First-principles data

We ran r2SCAN on MgBi (No. 129) and found that its planar-surface αs is 33 %, its plasmonic FOM (−Re ε/Im ε) at 250 nm is 1.50, its power reflection coefficient at 250 nm is 71 %, its visible light transmission (VLT) at 10 nm film thickness is 22 %, its polarization-dependent reflectance difference (250 nm) is 4 points and its principal plasma energy ratio ħω_p,mid/ħω_p,max is 1. When NbW2Al8 (C2/m) is calculated with PBE, the cell volume per atom is 15.5 A^3/atom.